DFT-PBEsol run on Nb2 Ru3 Sc1 (space group P4/mmm, no. 123), on the lattice of YNb2Ru3 finished: mean nearest-neighbour (NN) spacing = 2.750 Å, mean bond length between the Sc site and its 14 nearest neighbours = 3.035 Å
hybrid DFT (HSE06) run on TaGe2 (space group I4/mcm) (remark: doubtful: it includes the strain energy of another functional's geometry) finished: formation energy = -0.01 eV per atom